Computed values

low-density a-InGaZnO4 model with ρ = 4.75 g·cm⁻³, Ga atom (bonded to 4 O at 1.81 to 1.90 Å), defect-free, quenched sample 2
functional: HSE06 on r²SCAN geometries
remark: such values missed their lab check; a learned potential made the glass
⁷¹Ga quadrupole coupling constant (C_Q): 17.0 MHz